Computed values

crystal	space group	system	theory	remark	result
inverse spinel magnesium gallium oxide	P4<sub>1</sub>22	-	r2SCAN meta-GGA	-	frequency of the most intense Raman mode 562 cm^-1; percentage of the total Raman spectral area in the strongest line 20; Raman efficiency dS/dΩ of the most intense line 14 ×10⁻⁹ per cm per sr; total Raman scattering efficiency 73 ×10⁻⁹ per cm per sr; Tr(ε<sub>∞</sub>)/3 3.56
pyrochlore Nd<sub>2</sub>O<sub>7</sub>Pt<sub>2</sub>	-	electrons as charge carriers	HSE06 hybrid DFT	-	S at carrier concentration 1e+18 cm⁻³ and T = 600 K -631 μV/K; S at carrier concentration 1e+19 cm⁻³ and T = 600 K -433 μV/K; S at carrier concentration 1e+20 cm⁻³ and T = 600 K -240 μV/K; S at carrier concentration 1e+21 cm⁻³ and T = 600 K -83 μV/K
AgBS2	R3c	-	r2SCAN meta-GGA	-	total (electronic + ionic) dielectric constant 6.6
MnNiO<sub>6</sub>Ti<sub>2</sub>	R3	-	r2SCAN+U	-	rms thermal displacement of O atoms parallel to c at 298 K 0.076 Å; rms vibrational amplitude of oxygen in a direction perpendicular to c at 298 K 0.071 Å
dipotassium tetrabromozincate	P2<sub>1</sub>	p-type carriers	HSE06 + SOC	-	S at carrier concentration 1e+18 cm⁻³ and T = 600 K 682 μV/K; S at carrier concentration 1e+19 cm⁻³ and T = 600 K 484 μV/K; S at carrier concentration 1e+20 cm⁻³ and T = 600 K 290 μV/K; S at carrier concentration 1e+21 cm⁻³ and T = 600 K 119 μV/K
arsenopyrite-type rhodium diphosphide	-	p-type carriers	r2SCAN + SOC	The undoped crystal's own electrons and holes change the coefficient by 10 μV/K or more up to 10¹⁹ per cm³ at 600 K and up to 10¹⁹ at 900 K, and the second set's often at heavier doping and lower temperature too. Those values hang on the gap, and on giving electrons and holes the same relaxation time. r2SCAN usually makes a gap too narrow. HSE06 gives these bands a gap of 0.81 eV	S at carrier concentration 1e+18 cm⁻³ and T = 300 K 549 μV/K; S at carrier concentration 1e+19 cm⁻³ and T = 300 K 353 μV/K; S at carrier concentration 1e+20 cm⁻³ and T = 300 K 170 μV/K; S at carrier concentration 1e+21 cm⁻³ and T = 300 K 46 μV/K
Cs<sub>2</sub>Ni<sub>3</sub>S<sub>4</sub>	Fmmm	-	r2SCAN meta-GGA	-	vibrational Helmholtz energy A<sub>vib</sub> at 50 K 36 meV atom⁻¹; vibrational Helmholtz energy A<sub>vib</sub> at 100 K 32 meV atom⁻¹; vibrational Helmholtz energy A<sub>vib</sub> at 200 K 12 meV atom⁻¹; vibrational Helmholtz energy A<sub>vib</sub> at 298 K -17 meV atom⁻¹; vibrational Helmholtz energy A<sub>vib</sub> at 600 K -149 meV atom⁻¹; vibrational Helmholtz energy A<sub>vib</sub> at 1000 K -382 meV atom⁻¹
tantalum(III) nitride	I4<sub>1</sub>md	T = 600 K	r2SCAN meta-GGA	-	median mean free path of heat carriers 240 nm; median group velocity of heat-carrying phonons 2.7 km/s; median lifetime of heat-carrying phonons 71 ps